DFT (r2SCAN) gives CuCrTe2 [R3m, no. 160] (remark: the magnetic order is undecided) a largest atomic moment of 3.27 μB, a magnetisation of 0.37 T, a size of the spin polarisation at Fermi level of 68 % and a lead of parallel spins over the best other order of 3.6 meV per magnetic atom.
DFT (r2SCAN) predicts that Ba2GdMoO6 [I4/m, no. 87] has a largest atomic moment of 6.81 μB and a size of the spin polarisation at Fermi level of 100 %.
DFT (r2SCAN) predicts that Ti5NbAl3 [P6_3/mmc, no. 194] has a largest atomic moment of 0.39 μB, a magnetisation of 0.09 T, a size of the spin polarisation at Fermi level of 31 % and a lead of parallel spins over the best other order of 11 meV per magnetic atom.
DFT (r2SCAN) predicts that MgMn3Ni3Ir [R-3m, no. 166] has a largest atomic moment of 3.73 μB, a magnetisation of 1.56 T, a size of the spin polarisation at Fermi level of 83 % and a lead of parallel spins over the best other order of 79 meV per magnetic atom.
r²SCAN+U predicts that beta-chromic arsenate (remark: the magnetic order is undecided) has a largest atomic moment of 2.41 μB and a magnetisation of 0.52 T.
r²SCAN+rVV10 gives Tl2PdRuCl6 [Fm-3m, no. 225] (remark: the magnetic order is undecided) a largest atomic moment of 1.04 μB, a magnetisation of 0.03 T and a size of the spin polarisation at Fermi level of 56 %.
r²SCAN+U+rVV10 predicts that Cs3MnI5 [I4/mcm, no. 140] (remark: the magnetic order is undecided) has a largest atomic moment of 4.50 μB, a magnetisation of 0.14 T and a lead of parallel spins over the best other order of 0.0 meV per magnetic atom.
DFT (r2SCAN) predicts that BaLaCuGaO5 [Fmm2] has a largest atomic moment of 0.55 μB, a magnetisation of 0.00 T and a lead of parallel spins over the best other order of -123.3 meV per magnetic atom.
DFT (PBEsol) gives Li2MnTeO6 [R-3] a largest atomic moment of 2.33 μB, a magnetisation of 0.00 T and a lead of parallel spins over the best other order of -11 meV per magnetic atom.
r²SCAN+U predicts that KMnVO4 [R-3, no. 148] has a largest atomic moment of 4.16 μB, a magnetisation of 0.00 T and a lead of parallel spins over the best other order of -60 meV per magnetic atom.
DFT (r2SCAN) predicts that Na3Cu2SbO6 [C2/m, no. 12] has a largest atomic moment of 0.66 μB, a magnetisation of 0.00 T and a lead of parallel spins over the best other order of -10 meV per magnetic atom.
DFT (r2SCAN) predicts that calcium superoxide [C2, no. 5] has a largest atomic moment of 0.31 μB, a magnetisation of 0.00 T and a lead of parallel spins over the best other order of -1 meV per magnetic atom.
DFT (r2SCAN) predicts that NbRhSb [F-43m] has a largest atomic moment of 0.69 μB, a magnetisation of 0.19 T, a size of the spin polarisation at Fermi level of 85 % and a lead of parallel spins over the best other order of 49 meV per magnetic atom.
r²SCAN+rVV10 gives Sr3Ir2O9 [Cm, no. 8] a largest atomic moment of 0.93 μB, a magnetisation of 0.00 T and a lead of parallel spins over the best other order of -134 meV per magnetic atom.
r²SCAN+U+rVV10 gives Cs3CoBr5 [I4/mcm, no. 140] (remark: the magnetic order is undecided) a largest atomic moment of 2.59 μB, a magnetisation of 0.10 T and a lead of parallel spins over the best other order of 0.0 meV per magnetic atom.
DFT (r2SCAN) predicts that Ba2Sr2Cu3FeO8 [P-4m2, no. 115] has a largest atomic moment of 3.65 μB, a magnetisation of 0.00 T and a lead of parallel spins over the best other order of -228 meV per magnetic atom.